First-principles data

optPBE-vdW predicts that Cd3InGa2Sb3S3 in Cm has an energy of mixing from CdGaSbS and CdInSbS in the R3m structure of -0.742 meV/atom.